{"compound": "H3O⁺-assisted cleavage of the Si–Ge bond by HF in water for the Si(GeH3)2(OH)-GeH3 cluster model of SiGe", "system": "1 M pre-complexed etchant, +3 explicit H2O, associative route", "method": "LC-ωPBE-D3(BJ)/SMD//B3LYP-D4", "remark": "this method missed its lab check", "G(reactant complex) − G(separated reactants) at 25 °C [kJ mol⁻¹]": 17.0, "free energy of TS1 (Si–F formation with H transfer) relative to the isolated reactants at 25 °C [kJ mol⁻¹]": 39.5, "free-energy difference at 25 °C (first intermediate, an adduct, minus separated reactants) [kJ mol⁻¹]": 35.0, "Gibbs free energy of TS2 (Si–Ge bond cleavage with H transfer) relative to the separated reactants at 25 °C [kJ mol⁻¹]": 127.2, "relative Gibbs energy ΔG of INT2 (bond cleaved, incoming group bound to the central atom, 25 °C, separated reactants as zero) [kJ mol⁻¹]": 107.9, "product-complex free energy at 25 °C, referenced to the free reactants [kJ mol⁻¹]": -65.7}
{"compound": "Ge-Ge bond cleavage by F⁻ in the germanium cluster model GeH2(GeH3)-GeH3 in water", "system": "reactants plus 2 explicit H2O, etchant conc. 1 M, direct non-adduct route", "method": "r2SCAN-D4/SMD//B3LYP-D4", "remark": "this method missed its lab check", "G(reactant complex) − G(separated reactants) at 25 °C [kJ mol⁻¹]": 32.8, "ΔG_rel of the first intermediate vs. separated reactants, bond broken and new group bonded to the center, 25 °C [kJ mol⁻¹]": 120.4, "relative Gibbs energy ΔG of INT2 (bond cleaved, incoming group bound to the central atom, 25 °C, separated reactants as zero) [kJ mol⁻¹]": 121.5, "TS3 free energy referenced to the free reactants (H transfer, 25 °C) [kJ mol⁻¹]": 130.1, "product-complex free energy at 25 °C, referenced to the free reactants [kJ mol⁻¹]": 60.3}
{"compound": "H3PO4 cleavage of the Si-O bond of Si(OH)3-OSi(CH3)3, a cluster model of a silylated oxide or low-k film, in water", "system": "associative pathway, 3 additional explicit waters, etchant concentration 1 mol/L", "method": "ωB97M-V/SMD//B3LYP-D4", "remark": "this method missed its lab check", "G(reactant complex) − G(separated reactants) at 25 °C [kJ mol⁻¹]": 17.4, "free-energy difference at 25 °C (first intermediate, an adduct, minus separated reactants) [kJ mol⁻¹]": 62.3, "ΔG(separated reactants → TS2) at 25 °C (H transfer) [kJ mol⁻¹]": 70.5, "ΔG of the second intermediate vs. separated reactants (adduct, 25 °C) [kJ mol⁻¹]": 53.3, "TS3 free energy referenced to the free reactants (H transfer, 25 °C) [kJ mol⁻¹]": 77.6, "G_rel of the 3rd intermediate (adduct, T = 25 °C, zero at isolated reactants) [kJ mol⁻¹]": 77.4}
{"compound": "Si-O bond-breaking step in wet etching of Hf silicate by aqueous OH⁻ (cluster model SiF3-OHf(OH)3)", "system": "associative pathway, 3 additional explicit waters, etchant concentration 1 mol/L", "method": "LC-ωPBE-D3(BJ)/SMD//B3LYP-D4", "remark": "this method missed its lab check; includes the metal's uptake of water; the metal may hold too few waters; forms with a further bridge, which can be much lower, were left out", "G(reactant complex) − G(separated reactants) at 25 °C [kJ mol⁻¹]": -81.7, "free energy of TS1 (Si–O formation with H transfer) relative to the isolated reactants at 25 °C [kJ mol⁻¹]": -63.0, "free-energy difference at 25 °C (first intermediate, an adduct, minus separated reactants) [kJ mol⁻¹]": -99.4, "G(TS2, 2 H transfers) − G(separated reactants) at 25 °C [kJ mol⁻¹]": -59.6, "ΔG of the second intermediate vs. separated reactants (adduct, 25 °C) [kJ mol⁻¹]": -81.4, "Gibbs free energy of TS3 (Si–O bond formation with H transfer) relative to the separated reactants at 25 °C [kJ mol⁻¹]": -60.2}
{"compound": "hydrolytic cleavage of the tungsten–oxygen bond of the WO3 model compound WO2(OH)-OWO2OH by H2O in an aqueous medium", "system": "hydrolysis in pure H₂O, 2 explicit waters in addition to the reactants", "method": "r2SCAN-D4/SMD//B3LYP-D4", "remark": "this method missed its lab check; includes the metal's uptake of water; the metal may hold too few waters; forms with a further bridge, which can be much lower, were left out", "G(reactant complex) − G(separated reactants) at 25 °C [kJ mol⁻¹]": -34.7, "product-complex free energy at 25 °C, referenced to the free reactants [kJ mol⁻¹]": -13.7}
{"compound": "F⁻ attack on the Si-N bond of SiF2-NH in the SiF2NH(SiH2NH)3 ring, a silicon nitride cluster model, in water", "system": "associative pathway, 3 additional explicit waters, etchant concentration 1 mol/L", "method": "ωB97M-V/SMD//B3LYP-D4", "remark": "this method missed its lab check", "G(reactant complex) − G(separated reactants) at 25 °C [kJ mol⁻¹]": 24.3, "free energy of TS1 (Si–O formation with H transfer) relative to the isolated reactants at 25 °C [kJ mol⁻¹]": 51.1, "free-energy difference at 25 °C (first intermediate, an adduct, minus separated reactants) [kJ mol⁻¹]": 27.2, "ΔG(separated reactants → TS2) at 25 °C (H transfer) [kJ mol⁻¹]": 36.2, "ΔG of the second intermediate vs. separated reactants (adduct, 25 °C) [kJ mol⁻¹]": 13.3, "G_rel of the 3rd intermediate (adduct, T = 25 °C, zero at isolated reactants) [kJ mol⁻¹]": 13.1}
{"compound": "Si-O bond-breaking step in wet etching of Ga silicate by aqueous OH⁻ (cluster model SiF3-OGa(OH)2(H2O))", "system": "associative pathway, 3 additional explicit waters, etchant concentration 1 mol/L", "method": "PBE0-D3(BJ)/SMD//B3LYP-D4", "remark": "this method missed its lab check; includes the metal's uptake of water; the metal may hold too few waters; forms with a further bridge, which can be much lower, were left out", "G(reactant complex) − G(separated reactants) at 25 °C [kJ mol⁻¹]": -66.4, "Gibbs energy of activation Δ‡G for TS1 measured from the isolated reactants (formation of the Si-O bond, 25 °C) [kJ mol⁻¹]": -48.4, "free-energy difference at 25 °C (first intermediate, an adduct, minus separated reactants) [kJ mol⁻¹]": -55.4, "ΔG(separated reactants → TS2) at 25 °C (H transfer) [kJ mol⁻¹]": -53.4, "ΔG of the second intermediate vs. separated reactants (adduct, 25 °C) [kJ mol⁻¹]": -68.4, "TS3 free energy referenced to the free reactants (H transfer, 25 °C) [kJ mol⁻¹]": -67.4}
{"compound": "aqueous cleavage of the Si-C bond of Si(OH)2-CH2 in the ring Si(OH)2CH2(SiH2CH2) (a cluster model of SiC or SiCO) by HF", "system": "associative pathway, 3 additional explicit waters, etchant concentration 1 mol/L", "method": "DLPNO-CCSD(T)/CBS//B3LYP-D4 plus ωB97M-V/SMD solvation", "remark": "this method missed its lab check", "G(reactant complex) − G(separated reactants) at 25 °C [kJ mol⁻¹]": 25.9, "free energy of TS1 (Si–F formation with H transfer) relative to the isolated reactants at 25 °C [kJ mol⁻¹]": 72.4, "ΔG(INT) vs. separated reactants (adduct, 25 °C) [kJ mol⁻¹]": 67.3, "Gibbs free energy change from the separate reactants to transition state 2 (Si–C bond rupture with 2 H transfers) at 25 °C [kJ mol⁻¹]": 104.5, "product-complex free energy at 25 °C, referenced to the free reactants [kJ mol⁻¹]": -172.3}
{"compound": "aqueous scission of the Si-Si bond in SiF-Si by HF2⁻ together with NH4⁺ at the corner of a 10-atom silicon cage terminated with H, a cluster model of Si (111)", "system": "1 M pre-complexed etchant, +3 explicit H2O, associative route", "method": "ωB97M-V/C-PCM//B3LYP-D4", "remark": "this method missed its lab check", "G(reactant complex) − G(separated reactants) at 25 °C [kJ mol⁻¹]": 41.7, "free energy of TS1 (Si–F formation with H transfer) relative to the isolated reactants at 25 °C [kJ mol⁻¹]": 64.0, "free-energy difference at 25 °C (first intermediate, an adduct, minus separated reactants) [kJ mol⁻¹]": 46.4, "relative Gibbs energy ΔG of INT2 (bond cleaved, incoming group bound to the central atom, 25 °C, separated reactants as zero) [kJ mol⁻¹]": 77.0, "ΔG(TS3, 2 H transfers) vs. separated reactants at 25 °C [kJ mol⁻¹]": 89.5, "product-complex free energy at 25 °C, referenced to the free reactants [kJ mol⁻¹]": -78.1}
{"compound": "hydrolytic cleavage of the molybdenum–oxygen bond of the MoO3 model compound MoO2(OH)-OMoO2OH by H2O in an aqueous medium", "system": "hydrolysis in pure H₂O, 2 explicit waters in addition to the reactants", "method": "r2SCAN-D4/SMD//B3LYP-D4", "remark": "this method missed its lab check; includes the metal's uptake of water; the metal may hold too few waters; forms with a further bridge, which can be much lower, were left out", "G(reactant complex) − G(separated reactants) at 25 °C [kJ mol⁻¹]": -14.7, "Gibbs free energy of activation for Mo–O bond cleavage at 25 °C relative to the separated reactants [kJ mol⁻¹]": 19.2, "product-complex free energy at 25 °C, referenced to the free reactants [kJ mol⁻¹]": 0.5}
{"compound": "OH⁻-mediated Si–P bond cleavage in Si(OH)3–PH2 in water, a cluster model of phosphorus-doped silicon", "system": "associative pathway, 3 additional explicit waters, etchant concentration 1 mol/L", "method": "PBE0-D3(BJ)/SMD//B3LYP-D4", "remark": "this method missed its lab check", "G(reactant complex) − G(separated reactants) at 25 °C [kJ mol⁻¹]": -16.0, "free energy of TS1 (Si–O formation with H transfer) relative to the isolated reactants at 25 °C [kJ mol⁻¹]": 43.4, "free-energy difference at 25 °C (first intermediate, an adduct, minus separated reactants) [kJ mol⁻¹]": 16.3, "relative Gibbs energy ΔG of INT2 (bond cleaved, incoming group bound to the central atom, 25 °C, separated reactants as zero) [kJ mol⁻¹]": -37.6, "TS3 free energy referenced to the free reactants (H transfer, 25 °C) [kJ mol⁻¹]": -27.9, "product-complex free energy at 25 °C, referenced to the free reactants [kJ mol⁻¹]": -80.1}
{"compound": "the aqueous cleavage of the Si-N bond of Si(OH)3-NHSiH3 (a cluster model of silicon nitride) by acid hydrolysis with H3O⁺", "system": "no further explicit waters, etchant at 1 mol/L, associative path", "method": "PBE0-D3(BJ)/SMD//B3LYP-D4", "remark": "this method missed its lab check; with so few waters the separated reactants lie too high, so the etchant seems too reactive", "G(reactant complex) − G(separated reactants) at 25 °C [kJ mol⁻¹]": -37.9, "ΔG(INT) vs. separated reactants (adduct, 25 °C) [kJ mol⁻¹]": -27.3, "ΔG of TS2 vs. separated reactants (Si–N cleavage, 25 °C) [kJ mol⁻¹]": 22.3, "product-complex free energy at 25 °C, referenced to the free reactants [kJ mol⁻¹]": -92.8}
{"compound": "Si–Si bond scission by NH2O⁻ in water for the silicon model cluster SiH(OH)2–SiH3", "system": "associative pathway, 3 additional explicit waters, etchant concentration 1 mol/L", "method": "ωB97M-V/C-PCM//B3LYP-D4", "remark": "this method missed its lab check", "G(reactant complex) − G(separated reactants) at 25 °C [kJ mol⁻¹]": -34.4, "Gibbs energy of activation Δ‡G for TS1 measured from the isolated reactants (formation of the Si-O bond, 25 °C) [kJ mol⁻¹]": 2.5, "free-energy difference at 25 °C (first intermediate, an adduct, minus separated reactants) [kJ mol⁻¹]": -14.2, "G(TS2) − G(separated reactants) for the Si–Si bond-breaking step at 25 °C [kJ mol⁻¹]": -8.1, "relative Gibbs energy ΔG of INT2 (bond cleaved, incoming group bound to the central atom, 25 °C, separated reactants as zero) [kJ mol⁻¹]": -34.2, "TS3 free energy referenced to the free reactants (H transfer, 25 °C) [kJ mol⁻¹]": -30.6}
{"compound": "OH⁻-mediated Sn–O bond scission in the SnO2 model cluster Sn(OH)2F-OSn(OH)3 in water", "system": "hydrolysis reaction, 3 additional explicit waters, etchant concentration 1 mol/L", "method": "ωB97M-V/SMD//B3LYP-D4", "remark": "this method missed its lab check; includes the metal's uptake of water; the metal may hold too few waters; forms with a further bridge, which can be much lower, were left out", "G(reactant complex) − G(separated reactants) at 25 °C [kJ mol⁻¹]": -178.6, "Gibbs free energy of activation for Sn–O bond cleavage at 25 °C relative to the separated reactants [kJ mol⁻¹]": -131.1}
{"compound": "the aqueous oxidation of the Ge-Si bond of GeH2(SiH3)-SiH3 (a cluster model of SiGe) by H2O2", "system": "2 further explicit waters, etchant at 1 mol/L, multistep oxidation", "method": "ωB97M-V/SMD//B3LYP-D4", "remark": "this method missed its lab check", "G(reactant complex) − G(separated reactants) at 25 °C [kJ mol⁻¹]": 26.5, "G_rel (intermediate, scissile bond intact, 25 °C, zero at separated reactants) [kJ mol⁻¹]": 122.2, "Gibbs energy of the second transition state relative to the separated reactants (Ge-O forms, Ge-Si breaks, O-O breaks and H transfer, 25 °C) [kJ/mol]": 140.0, "product-complex free energy at 25 °C, referenced to the free reactants [kJ mol⁻¹]": -400.1}
{"compound": "hydrolysis of the Si–O bond in SiF3-OZr(OH)3 (zirconium silicate cluster model) by water in aqueous solution", "system": "model with 3 extra explicit waters, reacting associatively in pure water", "method": "PBE0-D3(BJ)/SMD//B3LYP-D4", "remark": "this method missed its lab check; includes the metal's uptake of water; the metal may hold too few waters; forms with a further bridge, which can be much lower, were left out", "G(reactant complex) − G(separated reactants) at 25 °C [kJ mol⁻¹]": -27.8, "free energy of TS1 (Si–O formation with H transfer) relative to the isolated reactants at 25 °C [kJ mol⁻¹]": -5.0, "free-energy difference at 25 °C (first intermediate, an adduct, minus separated reactants) [kJ mol⁻¹]": -34.0, "G(TS2, 2 H transfers) − G(separated reactants) at 25 °C [kJ mol⁻¹]": 9.4, "ΔG of the second intermediate vs. separated reactants (adduct, 25 °C) [kJ mol⁻¹]": -19.5, "Gibbs free energy of TS3 (Si-O bond formation) relative to the separated reactants at 25 °C [kJ mol⁻¹]": 9.5}